Calculated properties

With DFT-PBEsol, we obtain for the band of the symmetric C-H stretch of CH3 bonded to Si (3 modes per cell) at the reacting site after the step O-H* + SiMe3(NMe2) → O-SiMe3* + HNMe2 on hydroxylated monoclinic HfO₂(1̄11) with terminal and bridging OH densities of 2.3 and 2.3 nm⁻² respectively (lateral cell size 1.3 nm²) (remark: not checked against measurements; the product may have lower forms) an out-of-plane IR intensity per cell of 1.2 km/mol.
With DFT-HSE06, we obtain for Ce-doped m-HfO₂ (P21/c), 3.12 cat% Ce (unstressed, disorder represented by a single Hf₃₁CeO₆₄ quasirandom cell) (remark: not checked against measurements) a one third of the trace of the optical dielectric tensor of 4.30.
Calculations on Ge-H oxidation in Ge(SiH₃)₂F-H (SiGe model cluster) by CH3COOOH(aq) (3 extra explicit H2O, [etchant] = 1 M, one-step oxidation, not the lowest path found) with LC-ωPBE-D3(BJ)/SMD//B3LYP-D4 (remark: this method missed its lab check; ωB97M-V's barriers for Ge and SiGe are far above those from measured etch rates) yield a largest free energy barrier at 25 °C measured from the reactants or any preceding minimum of 150.7 kJ mol⁻¹.
With DFT (LDA), we obtain for AlN (wurtzite), Mg content 16.7% and Si content 16.7% of cation sites ((0001) thin film under +3% biaxial strain, one quasirandom Al₃₂Mg₈Si₈N₄₈ supercell) (remark: the same calculation in r2SCAN+rVV10 missed its lab check) an electronic dielectric constant in the basal plane of 4.61 and an ε_∞,∥ of 4.77.
With r2SCAN on HSE06 geometries, we obtain for P incorporated on the Si sublattice next to C incorporated on the N sublattice in β-Si₃N₄ (charge -1, spin 1/2, on the N site with 3 Si at a mean 1.74 Å, about Cs symmetry, nucleus: N with 1 P at 1.73 Å and 2 Si at 1.73 to 1.75 Å, 1.73 Å from the atom with the most spin) (remark: this charge is never the stable one) a C_Q(¹⁴N) of -2.81 MHz and a Voronoi atomic spin population ρ of 0.019 electrons.
With r2SCAN-D4//ωB97X-D3(BJ), we obtain for gas-phase dissociative attachment (e + Nb(OH) → OH + Nb⁻) (remark: not checked against measurements; an atom's spin-orbit lowering may be too small) a thermochemical threshold E_th(0 K) of 4.18 eV.
With HSE06 ΔSCF on r2SCAN+rVV10 geometries, we obtain for an N atom (in C4H14N3Sn; bonded to 2 C and Sn; one of 2 alike) of the adsorbed product of the step O-Sn(NMe2)3* + NH3 → O-Sn(NH2)(NMe2)2* + HNMe2 (earlier: Sn(NMe2)4 binds at O-H and loses NMe2 as HNMe2) on α-cristobalite SiO₂(101) slab with single (Q3) silanols at a coverage of 4.9 nm⁻² (coverage = 0.61/nm2) (remark: its lab check passed, but had no case like this; the product may have lower forms) a N 1s core-electron binding energy (CEBE) from the adsorbate-free substrate's vacuum level on a scale anchored to one measured line of 404.24 eV.
Calculations on the decomposition of adsorbed Al(CH₃CH(CH₂)CH₃)3Br to adsorbed Al(CH₃CH(CH₂)CH₃)2Br and adsorbed CH₃CH(CH₂)CH₃ on Al₃Ti(110) with Al termination with r2SCAN+rVV10//rev-vdW-DF2 (remark: this method puts whole depositions too far uphill) yield an energy of reaction with all species adsorbed separately of -0.39 eV.
With DFT-r2SCAN, we obtain for vacancy-mediated migration of La in TiSi₂ (Fddd, no. 70) (Si-site substitutional–vacancy pair, vacancy also on the Si site, a shortest and c longest axis) (remark: not checked against measurements; may not be converged with the cell's size) an impurity–vacancy binding energy (positive if attractive) of 1.89 eV.
With LAK on r2SCAN geometries, we obtain for a Zn atom (bonded to 4 O at 1.92 to 2.01 Å) in amorphous In-Ga-Zn oxide (In:Ga:Zn = 1:3:2) (defect-free, quenched sample 4) (remark: such values missed their lab check; a learned potential made the glass) a C_Q (e²qQ/h) of ⁶⁷Zn of 15.1 MHz.
With DFT-r2SCAN, we obtain for an O atom (bonded to 1 Ga and 3 Zn; 2.65 Å from the defect) at an O vacancy holding one H (charge -1; as H on metal; the missing O was bonded to 2 In and 2 Zn; nearest metals Zn at 1.6 Å, Zn at 2.2 Å, In at 2.3 Å, In at 2.6 Å and Zn at 3.1 Å) in amorphous InGaZnO4 (remark: not checked against measurements; a learned potential made the glass; it may ionize in a larger cell; metals trap two of the electrons, and in HSE06 such forms are almost never as stable as charge +1; includes a lasting rearrangement of the glass; without the cell's charged background, about 0.2 eV higher per unit of positive charge; with the core hole its sign may differ) an initial-state O 1s core-level binding energy shift relative to the O average in the defect-free film of 0.72 eV and an O 1s binding energy shift in the initial-state approximation, relative to the same atom without the defect of 0.12 eV.
Calculations on the transition state of the gas-phase abstraction Ni(EtCp)2 + OH → Ni(cyclo[C(CHCH3)CHCHCHCH])(EtCp) + H2O (doublet path) with ωB97X-D3(BJ) yield a C-H distance (breaking bond) of 1.18 Å, a C-H Mayer bond order (breaking bond) of 0.71, a length of the developing oxygen–hydrogen bond of 1.57 Å and a Mayer's bond order for the nascent oxygen-hydrogen bond of 0.29.